DFT results

formula, symmetry, system, theory, remark, result, observed
HfNbS4, "P-3m1, trigonal", "N dopant on a S site (next to 3 Hf), 6.25% N substitution", r2SCAN+D3(BJ), -, D(E) averaged from about 0.4 eV below to about 0.4 eV above EF 0.375 states/eV per atom, -
ordered KCl0.8Br0.2, "R-3m, rhombohedral", -, PET-OMat-S+D3(BJ) (machine-learned potential), -, volume per atom 31.7 Å3/atom, -
ordered Ge0.25Si0.75, "R-3, rhombohedral", "neutral Ge monovacancy, 32-atom supercell, Ge-rich conditions", DFT (PBE), -, defect formation enthalpy ΔHf 1.73 eV, -
CsCl-type caesium hydride (110), "Pm-3m, cubic", 10.9-Å-thick slab, HSEsol, -, conduction band minimum below the vacuum level 0.76 eV, -
CuAu-ordered GaP0.5As0.5, -, "Si dopant on an As site, 1 out of 8", DFT (PBEsol), -, lattice constant a 3.916 Å; c-axis length 5.550 Å; mean distance between the dopant and its 4 nearest neighbours 2.368 Å; lattice volume change on a per-atom basis -0.262 %, -
VSnS2Se2, C2/m, "sheet, 2 layers", PBE+D3(BJ), -, workfunction 5.56 eV, -
Ta3NbSi4C8, "I-4m2, tetragonal", "neutral Si-on-Ta antisite (site 2 of 2), 32-atom supercell", DFT (PBE), -, D(E) averaged from about 0.4 eV below to about 0.4 eV above EF 0.477 states/eV per atom, -
NaSbTeSe, "P2/m, monoclinic", -, DFT (PBEsol), -, modulus of rigidity (Hill average) 19.77 GPa; isotropic Young's modulus in the Voigt–Reuss–Hill (VRH) scheme 49.79 GPa; maximum phonon frequency at Γ (simulation cell) 189.8 cm-1; formation energy referenced to the R-3m phases of NaSbTe2 and NaSbSe2 27.46 meV/atom; ν (Hill average) 0.259; polycrystalline P-wave velocity 3.436 km s⁻¹, -
wurtzite magnesium telluride, -, "Bi dopant on a Mg site, 1 out of 18", HSE06@PBE, -, calculated largest gap near EF 1.164 eV; calculated highest occupied to lowest unoccupied eigenvalue gap 0.992 eV; total spin magnetic moment of the cell 1 μ_B; highest spin magnetic moment among all atomic sites 0.234 μ_B, "undoped MgTe (β, wurtzite, P63mc): band gap = 3.49 eV (direct)"
chalcopyrite CaGeN2 (110), -, 3.8-Å-thick slab, HSE06@PBE, -, valence band maximum below the vacuum level 5.16 eV, -
FeNiB2, P21/m, "(010) surface, 9.0 Å film", DFT (PBE), doubtful: it includes the strain energy of another functional's geometry, surface energy σ 2.92 J/m^2, -
ordered AlP0.5As0.5 (11-20), "R3m, rhombohedral", 13.8-Å-thick slab, HSE06@PBE, -, calculated minimum direct energy gap 1.970 eV, -
columbium carbide (NbC), "P6_3/mmc, hexagonal", -, AM05, -, D(E) averaged from about 0.4 eV below to about 0.4 eV above EF 0.486 states/eV per atom, -
Ni3Au2 (10-11), "R-3m, rhombohedral", 7.0-Å-thick slab, SevenNet-0 (machine-learned potential), -, surface energy σ 1.05 J/m^2, -
NaYC2O6, C2, "B substituting for C, 1 in 6", DFT (PBE), -, total spin magnetic moment of the cell 1 μ_B; highest spin magnetic moment among all atomic sites 0.364 μ_B, -
SnGeBi2Sb2Te8, "C2/m, monoclinic", -, PET-MAD-S 1.6 (machine-learned potential), doubtful: the cell and its end members may not have kept one structure, formation energy referenced to the C2/m phases of GeBiSbTe4 and SnBiSbTe4 1.793 meV/atom, -
PtMn, P4/mmm, -, DFT (r2SCAN), -, net spin moment 2.27 Bohr magnetons per atom, -
ordered TiSi0.5Ge0.5 (11-20), "P-6m2, hexagonal", 3.5-Å-thick slab, DFT (PBEsol), -, nearest-neighbor distance averaged over all atoms 2.482 Å; film thickness (nucleus to nucleus) 2.035 Å; smallest interatomic separation 2.470 Å, -
Ti2HfCN2, "P3m1, trigonal", "vanadium dopant on a Ti site (next to 3 C and 3 N), 12.5% V substitution", DFT (r2SCAN), -, lattice constant a 3.099 Å; c-axis length 7.502 Å; mean distance between the dopant and its 6 nearest neighbours 2.162 Å; lattice volume change on a per-atom basis -0.820 %, -
Ta2NbC2Si, "I4mm, tetragonal", -, PET-OMat-S (machine-learned potential), -, stiffness matrix element C44 52.18 GPa; ν (Hill average) 0.312; polycrystalline P-wave velocity 5.575 km s⁻¹; aggregate shear-wave velocity VS 2.916 km s⁻¹; Debye temperature from elastic constants 401.3 K, -
ScGe2SbTe5, "P3m1, trigonal", "neutral Sc-on-Sb antisite, 36-atom host supercell, chemical potentials taken from the elemental phases", DFT-LDA, doubtful: it includes the strain energy of another functional's geometry, defect formation enthalpy ΔHf -2.48 eV, -
AlGa2N3, Imm2, "(100) surface, 6.3 Å film", DFT (PBE), doubtful: it includes the strain energy of another functional's geometry, surface energy σ 2.03 J/m^2, -
CuPt-ordered Ga0.5Al0.5As (11-20), -, 4.0-Å-thick slab, DFT (PBEsol), -, calculated Eg 1.67 eV, -
NiW, -, "(110) slab, ~9 Å thick", DFT (PBEsol), -, D(E) averaged from about 0.2 eV below to about 0.2 eV above EF 0.901 states/eV per atom, -